Simulation summary

1. Mo2Co3Si4 (Imm2): MACE-MPA-0 (machine-learned potential) ΔEf -0.26 eV atom⁻¹